Computed values

[DFT (r2SCAN)] RuTa₄Te₄ (space group Ibam): spin polarisation of the current, negative for the minority spin = 0.00 %, lowest plasma frequency of any direction = 0.55 eV, highest plasma frequency in r2SCAN = 3.56 eV, resistivity times mean free path = 34.7 10⁻¹⁶ Ω m², resistivity times mean free path, along the best axis = 12.4 10⁻¹⁶ Ω m², resistivity times mean free path, along the worst axis = 372.6 10⁻¹⁶ Ω m²
[DFT (r2SCAN)] In₂ZrS₄ (space group Imma): bulk modulus = 47 GPa
[derived from AMSET without the carriers' screening of phonons (r²SCAN's bands fitted to HSE06's, with spin-orbit coupling), and from the phonons' Boltzmann equation (r²SCAN)] La₆MoO₁₂ (space group R3̄): peak figure of merit with electrons at 900 K for the lattice scaled from 300 K = 0.020
[DFT (r2SCAN)] Gd₂Mn₂Ni₅Cu₃ (space group P2/m): bulk modulus = 129 GPa
[DFT (r2SCAN)] KSr₃Ti₂Ta₂O₁₂ (space group P4̄m2), (210) surface plane: surface energy = 1.40 J/m²
[AMSET without the carriers' screening of phonons (r²SCAN's bands fitted to HSE06's, with spin-orbit coupling)] palladium(II) bromide (space group Pnnm), temperature: 600, bands: hse06, carriers: electrons, doping: 19: rate at which polar phonons scatter electrons in the pure crystal at 600 K = 124.2 per ps, Seebeck coefficient with 10¹⁹ electrons per cm³ at 600 K by AMSET = -648 μV/K
[PBE0] NaAlSi₆O(CN₂)₄N₆ (space group P2₁): volume = 13.4 Å³ per atom
[DFT (PBEsol)] Ca3Cd (space group P42/n): volume = 34.2 Å³ per atom
[r²SCAN+rVV10] Mo₂Tc (space group P3̄m1): shear modulus = 126 GPa, Young's modulus = 329 GPa
[Boltzmann transport with scattering in proportion to the density of states (r²SCAN's bands fitted to HSE06's, with spin-orbit coupling)] antimony telluride (space group Pnma), temperature: 600, bands: hse06: Seebeck coefficient without doping at 600 K, with scattering in proportion to the density of states = 61 μV/K
[DFT (r2SCAN)] CaTi₃N₄ (space group R3̄m), anion: N: energy of hydrolysis to NH3 = -2.12 eV per H₂O
[r²SCAN+U] iron dioxide (space group I4̄2d): shear modulus = 18 GPa, Young's modulus = 42 GPa
[DFT (r2SCAN)] MgPtSi (space group Pnma): net magnetic moment = 0.00 μB per atom
[DFT (PBEsol)] Co3BeSi4 (space group P4/mmm) (remark: the magnetic order is undecided): net magnetic moment = 0.02 μB per atom
[r²SCAN+rVV10] PtSiS (space group Pbca): density = 8.58 g/cm³, energy above competing phases = 9 meV/atom, cohesive energy = 5.50 eV/atom
[r²SCANh] LiGa₂PS₂ (space group Cmc2₁): formation energy = -0.99 eV per atom
[r²SCAN+rVV10] In₃TaSe₄ (space group I4̄3m): formation energy = -0.53 eV per atom
[DFT (r2SCAN)] C54 niobium disilicide (space group Fddd), (111) surface plane: work function = 4.52 eV [measured: NbSi2 (P6222): work function 4.19 eV (298 K)]
[DFT (r2SCAN)] CsBaVO₄ (space group P2₁2₁2₁): density = 4.96 g/cm³, energy above competing phases = -16 meV/atom, cohesive energy = 5.54 eV/atom
[r²SCANh] LuGaO₃ (space group P2₁/c): volume = 13.3 Å³ per atom
[DFT (r2SCAN)] ZnGa₂GeN₄ (space group P4̄2m): volume = 11.3 Å³ per atom
[r²SCAN+rVV10] BiCoTe (space group P2₁3), (110) surface plane, non-spin-polarized (remark: may be polar): surface energy = 0.96 J/m²
[r²SCAN+U] vanadyl molybdate (space group P4/n): bulk modulus = 27 GPa
[DFT (r2SCAN)] antifluorite Be2B (space group Fm-3m): net magnetic moment = 0.00 μB per atom